## SmPuN2Br (space group P21/m)
r2SCAN shifted to the HSE06 gap results
zero-frequency electronic refractive index: 2.57
electronic dielectric constant: 6.60
real refractive index (589 nm): 2.55
static electronic birefringence: 0.590
birefringence at 589 nm: 0.521
threshold energy for direct absorption of 1 per micrometer: 1.81 eV

## C18H16N4O (space group C2/c, no. 15)
r2SCAN+rVV10 shifted to the HSE06 gap results
zero-frequency electronic refractive index: 1.86
electronic dielectric constant: 3.46
real refractive index (589 nm): 1.95
static electronic birefringence: 0.475
birefringence at 589 nm: 0.600
Abbe number V_d: 12